Computed values

According to r²SCAN, Cs3NbO4 (space group Imm2) (remark: doubtful) has a harmonic mean of the directional hole effective masses of 5.060 m0. According to rVV10, C4H5ClN2O4 (space group P2_1/c) (under 1.5 GPa) (remark: doubtful) has a harmonic mean of the directional hole effective masses of 8.327 m0. At the mBJ level, ordered AlP0.5As0.5 (space group P1) shows a harmonic mean of the directional hole effective masses of 0.362 m0. At the r²SCAN level, In2AlP3 (space group Imm2) (on the lattice of In2AlAs3) shows a harmonic mean of the directional hole effective masses of 0.208 m0. According to revTPSS, BaZrTi2O7 (space group C2) (remark: doubtful) has a harmonic mean of the directional hole effective masses of 2.986 m0. At the r2SCAN+D3(BJ) level, SeO3 (space group Cmcm) (under 2 GPa) (remark: doubtful) shows a harmonic mean of the directional hole effective masses of 2.488 m0. At the r²SCAN level, ordered PbS0.25Se0.5Te0.25 (space group P2/m) (remark: doubtful) shows a harmonic mean of the directional hole effective masses of 0.122 m0. At the GGA-PBEsol level, ordered ZnS0.5Se0.25Te0.25 (space group Pm) ((001) biaxial strain, ε = -1.6%) shows a harmonic mean of the directional hole effective masses of 0.281 m0, a strain energy of 4.263 meV atom⁻¹ and an avg. in-plane stress (+ = tension) of -1.953 GPa. According to r²SCAN, Cs2MnF6 (space group P-3m1) ((0001) biaxial strain, ε = +1%) (remark: doubtful) has a harmonic mean of the directional hole effective masses of 7.310 m0. According to optB88-vdW, CBr3F3Ge (space group C2/m) has a harmonic mean of the directional hole effective masses of 2.181 m0. At the r²SCAN level, CdZn4S2Se3 (space group Imm2) (-3% biaxial strain in the (100) plane, other dimensions held) shows a harmonic mean of the directional hole effective masses of 0.335 m0 and an avg. in-plane stress (+ = tension) of -5.330 GPa. According to vdW-DF-cx, C2H6O6 (space group P2_1/c) (remark: doubtful: it relaxed to a cell whose proportions differ from the given one's by over 8%) has a harmonic mean of the directional hole effective masses of 1.647 m0. At the SOGGA level, RbCl (space group R3m) shows a harmonic mean of the directional hole effective masses of 1.854 m0. At the r2SCAN+D3(BJ) level, SiO2 (space group P2_1) (remark: doubtful) shows a harmonic mean of the directional hole effective masses of 2.553 m0. According to r²SCAN, Al2GeS (space group I-42d) (under 6 GPa) has a harmonic mean of the directional hole effective masses of 0.534 m0 and a median optical transition energy of 4.445 eV. According to vdW-DF2, OCl2 (space group I4_1/amd) (under 0.5 GPa) has a harmonic mean of the directional hole effective masses of 1.772 m0. At the r2SCAN+rVV10 level, LiCdCl3 (space group C2/m) shows a harmonic mean of the directional hole effective masses of 1.608 m0. At the LDA level, C10H12O8 (space group P-1) (at 4 GPa) shows a harmonic mean of the directional hole effective masses of 3.504 m0. According to rVV10, CH3Cl3Sn (space group Pnma) (shear strain of +2.4% between the [001] and [010] directions) (remark: doubtful) has a harmonic mean of the directional hole effective masses of 1.356 m0. According to rev-vdW-DF2, C2H4O2SSe (space group Pc) (under 3 GPa) has a harmonic mean of the directional hole effective masses of 1.272 m0. At the GGA-PBEsol level, calcite-type InBO3 (space group R-3c) shows a harmonic mean of the directional hole effective masses of 1.513 m0. At the optB88-vdW level, Rb6H4ClF (space group C2/m) (cell parameters taken from K6H4ClF) (remark: doubtful) shows a harmonic mean of the directional hole effective masses of 1.605 m0. At the GGA-PBEsol level, RbTlZn2As2 (space group P-3m1) shows a harmonic mean of the directional hole effective masses of 0.382 m0. According to HSE06+D3(BJ), C4H6N4O3S2 (space group P-1) (remark: doubtful) has a harmonic mean of the directional hole effective masses of 6.921 m0. At the HSE level, huanzalaite (MgWO4) (under uniaxial strain of -1.5% in the [010] direction, other dimensions fixed) (remark: doubtful) shows a harmonic mean of the directional hole effective masses of 2.256 m0. According to r²SCAN, Mg2Hg3Te5 (space group I-4m2) (+0.8% biaxial strain in the (001) plane) has a harmonic mean of the directional hole effective masses of 0.179 m0, a strain energy of 0.522 meV atom⁻¹ and an avg. in-plane stress (+ = tension) of 0.301 GPa. According to LDA, C5H8Te3 (space group C2/c) (under 6 GPa) has a harmonic mean of the directional hole effective masses of 0.285 m0. At the LDA level, monoclinic ScOF (+2% (001) biaxial strain, out-of-plane dimension fixed) (remark: doubtful) shows a harmonic mean of the directional hole effective masses of 1.600 m0. At the LAK level, In2AlN3 (space group P3m1) (+1% [0001] uniaxial strain) shows a harmonic mean of the directional hole effective masses of 0.411 m0. At the vdW-DF-C09 level, ordered Rb0.5Li0.5HBrCl (space group P1) shows a harmonic mean of the directional hole effective masses of 1.610 m0. According to rev-vdW-DF2, Ge2SSe (space group Pmn21) (+1.6% biaxial strain in the (010) plane, other dimensions held) has a harmonic mean of the directional hole effective masses of 0.385 m0, a strain energy of 3.101 meV atom⁻¹ and an avg. in-plane stress (+ = tension) of 1.480 GPa. At the r²SCAN level, Al2Ti2O7 (space group C2/c) (remark: doubtful) shows a harmonic mean of the directional hole effective masses of 2.899 m0.